DFT results

ωB97M-V//r2SCAN+rVV10 predicts that the reaction O-H* + Ru(tmm)(CO)3 → O-Ru(CO)3(tmm·H)* (Ru(tmm)(CO)3 = tricarbonyl(trimethylenemethane)ruthenium) at a full inhibitor layer of butyltrihydroxysilane (bound by Si(nBu)(OH)3 → SiC4H11O3* + H*; 2.8 per nm²), less one molecule per cell, on methylated a-SiO₂ slab modeling SiOCH, bearing 2.8 Si-CH₃ groups and 1.4 OH groups per nm² (simulation cell cross-section 1.45 nm²) (remark: not checked against measurements; a surface atom is drawn up, over an unknown barrier; one patch of a glass that a learned potential made; the slab may have a lower form) has a ΔE_rxn (separated reactants → adsorbed products) of -0.36 eV.